r2SCAN with semicore states run on amorphous InGaZnO4 of low density (5.53 g/cm³), Ga atom (bonded to 4 O at 1.81 to 1.86 Å), defect-free, quenched sample 7 (remark: such values missed their lab check; a learned potential made the glass) finished: nuclear quadrupole coupling constant C_Q of ⁷¹Ga = 13.0 MHz
DFT-r2SCAN run on β-Sn STGB with boundary plane (701) and tilt axis [010] (remark: this method missed its lab check; r2SCAN puts another bulk phase lower; may depend on the cell's size; the boundary is a wide layer; sensitive to the k-points) finished: GB energy = 0.223 J/m², excess volume per unit area = 0.14 Å
r2SCAN+rVV10 run on free-standing Hf₀.₅Zr₀.₅O₂ slab (parent phase: polar orthorhombic Pca21, orientation: (101), cation layers: 8), polar c axis, layer-by-layer Hf/Zr ordering, 3 adsorbed H₂O per face per 37 Å² surface unit cell (remark: not checked against measurements; it may have no barrier to the lower form; only metastable) finished: deviation of the cation interplanar spacing d_1,2 from its bulk value (planes indexed from the surface with positive polarization charge) = -12.9 %, deviation of the cation interplanar spacing d_2,3 from its bulk value (planes indexed from the surface with positive polarization charge) = 4.7 %, deviation of the cation interplanar spacing d_3,4 from its bulk value (planes indexed from the surface with positive polarization charge) = 1.0 %, deviation of the cation interplanar spacing d_4,5 from its bulk value (planes indexed from the surface with positive polarization charge) = 0.5 %, deviation of the cation interplanar spacing d_5,6 from its bulk value (planes indexed from the surface with positive polarization charge) = 1.5 %, deviation of the cation interplanar spacing d_6,7 from its bulk value (planes indexed from the surface with positive polarization charge) = 0.0 %
PBEsol on r2SCAN+rVV10 geometries run on lanthanum replacing hafnium paired with a vacancy of oxygen at the 180-degree domain wall on (100) in polar orthorhombic (Pca21) Hf₀.₅Zr₀.₅O₂, with the tetragonal pattern reversed and the polar layers in register, cations ordered in planes that alternate along c, charge +1, defect at (0, 0, 0) and (-0.25, -0.25, 0.25) of the non-polar parent's cell, 3-fold O site, one defect per 51 Å² of wall, wall moving with oxygen crossing the cation plane (remark: not checked against measurements) finished: domain-wall motion barrier without the defect, for the same wall area = 0.116 eV